Crystal, Symmetry, System, Method, Result
Ca5Ga, "P4/mmm, No. 123", -, DFT-HSE06, density of states within about 0.2 eV of the Fermi energy 0.656 states/eV per atom
VPd2Pt, P4/mmm, "-2.4% biaxial strain in the (100) plane, other dimensions held", r2SCAN+SOC, density of states within about 0.2 eV of the Fermi energy 0.833 states/eV per atom; highest spin moment of any atom 1.577 μB; max. abs. orbital moment on a single atom 0.061 μB